Computed values

We ran PBEsol ΔSCF on r2SCAN+rVV10 geometries on a C atom (in a molecule with no bond to the surface; bonded to 2 H, C and Ru) of intact adsorbed RuCpEt(CO)2 on hydroxylated α-cristobalite SiO2(101) (single silanols, 4.9 OH/nm²) (adsorption density 0.61 nm⁻²) (remark: not checked against measurements) and found that its core-level C 1s binding-energy shift (relative to C bonded to 2 H, C and Ru in gaseous RuCpEt(CO)2) is 0.21 eV. When a C atom (bonded to 3 H and In; C-In 2.19 Å) of intact adsorbed InMe3 on amorphous HfO2 with 6.7 F atoms/nm² (adsorption density 0.84 nm⁻²) is calculated with r2SCAN ΔSCF on r2SCAN+rVV10 geometries (remark: not checked against measurements; one small patch, and a learned potential made the glass; the surface is metastable, as it has a lower form), the E_B(C 1s) − E_B(C 1s, C bonded to 3 H and In in gas-phase InMe3) is -0.18 eV, the initial-state contribution to the C 1s core-level binding-energy shift relative to C bonded to 3 H and In in gaseous InMe3 is 1.03 eV and the final-state component of the C 1s XPS shift relative to C with 3 H and In neighbors in gaseous trimethylindium is -1.21 eV.